Simulation summary

Within PBEsol ΔSCF on r2SCAN+rVV10 geometries, a C atom (in C2CoNO3; bonded to O and Co; one of 2 alike) of the adsorbed product of the step Co(CO)3(NO) → Co(CO)2(NO)* + CO on β-Si3N4(0001) termination carrying 6.0 NH2 + 6.0 NH per nm² (0.67 nm⁻² coverage) (remark: not checked against measurements; the product may have lower forms; less sure, as electrons probably drifted into a level that the hole pulls down) is found to have a core-level C 1s binding-energy shift (relative to C bonded to O and Co in gaseous Co(CO)3(NO)) of -2.97 eV.
cubic SrTiO3:Sn (Pm-3m) with Sn_Ti on 3.7% of Ti sites, 6.2×10²⁰ cm⁻³ (neutral dopants in a periodic supercell, undoped r2SCAN lattice parameters, without SOC) was studied in TASK on r2SCAN geometries (remark: not checked against measurements; forms that distort the whole host were lower), where its number of free carriers per dopant in the host's bands equals 0.00.